DFT results

PBEsol0 run on ZrGeO4 (space group I41/a), Ga substituting for Ge, 1 in 4 finished: computed occupied-unoccupied gap = 0.000 eV, net spin magnetisation per cell = 1 Bohr magnetons, maximum atom-resolved spin moment = 0.125 Bohr magnetons